First-principles data

According to DFT (r2SCAN), a Mg2HfIr3(100) slab (space group Cmmm, No. 65) has a specific surface energy of 2.19 J m⁻².
At the DFT (PBEsol) level, a LiTaTeO6(11-23) slab (space group R3, No. 146) (remark: may be polar) shows a specific surface energy of 1.27 J m⁻².
According to DFT (r2SCAN), the (112) surface of La2Ni4Ge3As (space group P4mm) (no spin) has a specific surface energy of 1.24 J m⁻².
At the DFT (r2SCAN) level, a CaAu2(112) slab (space group Imma, No. 74) shows a specific surface energy of 0.83 J m⁻².
According to r2SCAN+rVV10, a CoCd4In7Sn4As16(105) slab (space group I-4, No. 82) has a specific surface energy of 0.79 J m⁻².
At the DFT (r2SCAN) level, a hexagonal Laves phase HfAl2(0001) slab shows a specific surface energy of 1.70 J m⁻².
At the DFT (r2SCAN) level, a Pt7Cd(111) slab (space group Fm-3m, No. 225) shows a specific surface energy of 1.50 J m⁻².
According to DFT (r2SCAN), a Mn3Fe9Co(-121) slab (space group P1, No. 1) has a specific surface energy of 2.24 J m⁻².
According to DFT (r2SCAN), a LaCo4B(0001) slab (space group P6/mmm, No. 191) has a specific surface energy of 1.80 J m⁻².
According to r2SCAN+rVV10, a Bi3InTe6(010) slab (space group Cm, No. 8) has a specific surface energy of 0.52 J m⁻².
According to DFT (r2SCAN), the (210) surface of Ta4W (space group I4/m) has a specific surface energy of 2.83 J m⁻².
At the DFT (r2SCAN) level, a Mg7Au2In(105) slab (space group I4/mmm, No. 139) shows a specific surface energy of 0.85 J m⁻².
At the DFT (r2SCAN) level, a Pd5InAl2(116) slab (space group I4/mmm, No. 139) shows a specific surface energy of 1.43 J m⁻².
At the DFT (r2SCAN) level, an Y3Pd2Au3(110) slab (space group P4/mmm, No. 123) shows a specific surface energy of 1.06 J m⁻².
According to DFT (r2SCAN), a Ti2Rh3Cu(103) slab (space group P4/mmm, No. 123) has a specific surface energy of 2.16 J m⁻².
According to r2SCAN+rVV10, a chalcopyrite zinc tin phosphide(213) slab (remark: may be polar) has a specific surface energy of 1.12 J m⁻².